Calculated properties

CoTaO₄ (P2₁/c) by r2SCAN+rVV10 => modulus of rigidity (G) 120 GPa, elastic modulus (E) 308 GPa
ScAl<sub>3</sub>O<sub>6</sub> (R3, No. 146) by DFT-r2SCAN => incompressibility 228 GPa
MgIn (I41/a), (110) surface by DFT-r2SCAN => surface formation energy 0.51 J/m2
MgSb<sub>2</sub> (Immm, No. 71), (101) face by r2SCAN+rVV10 => work function φ 3.98 eV
MgZn<sub>5</sub>As<sub>4</sub> (I4<sub>1</sub>cd, No. 110) by r2SCAN+rVV10 => net magnetic moment μ 0.00 μ_B/atom
ZnPtF<sub>6</sub> (R-3, No. 148) by Boltzmann equation in r2SCAN => ratio of coherence conductivity κ<sub>c</sub> to total lattice thermal conductivity κ<sub>L</sub> at 300 K (BTE with the r2SCAN functional) 4.44 %, anisotropy factor κ<sub>lat</sub>(max)/κ<sub>lat</sub>(min) at T = 300 K from the BTE with the r2SCAN meta-GGA 1.43, smallest eigenvalue of the κ<sub>L</sub> tensor at 300 K (r2SCAN-BTE) 5.99 W/(m·K), average phonon linewidth-to-frequency ratio at 300 K from the Boltzmann transport equation with r2SCAN 2.74 %, r2SCAN direction-averaged lattice thermal conductivity κ<sub>L</sub> at 300 K 6.9 W/(m·K)
BaCu2O2 (I41/amd), temperature: 300 by Boltzmann equation in PET-MAD, on a structure that the potential relaxed and DFT didn't => average κ<sub>L</sub> at 300 K (MLIP, BTE) 2.43 W/(m·K), largest eigenvalue of the κ<sub>l</sub> tensor at 300 K (MLIP + BTE) 2.74 W/(m·K), lowest principal lattice thermal conductivity (LTC) at 300 K from a phonon BTE calculation with a machine learning potential (MLP) 1.79 W/(m·K), MLIP-based Boltzmann-transport lattice thermal conductivity anisotropy (highest/lowest direction) at 300 K 1.53, isotopically pure mean κ<sub>L</sub> at 300 K (MLIP, BTE) 2.44 W/(m·K), phonon ⟨Γ/ω⟩ at 300 K (MLIP, BTE) 4.66 %
YAgS<sub>2</sub> (P-3m1, No. 164) by r2SCAN+rVV10 => net magnetic moment μ 0.00 μ_B/atom
RbLi₂I₂Br (Pnma) by DFT-r2SCAN => high-frequency dielectric constant ε<sub>∞</sub> (r2SCAN) 2.90
LiCo<sub>3</sub>Ni<sub>4</sub>Si<sub>14</sub> (R3, No. 146) by DFT-r2SCAN => ΔH<sub>f</sub> -0.39 eV/atom
GdAlTeO<sub>6</sub> (P-31c, No. 163) by DFT-HSE06 => calculated bandgap energy 5.55 eV
Y2AsSe (P4/mmm) by r2SCAN+rVV10 => plasma frequency along the a axis 4.78 eV, intraband plasma frequency for b-axis polarisation 4.78 eV, Drude plasma frequency for E ∥ c 5.00 eV, intraband plasma frequency maximised over crystal directions 5.00 eV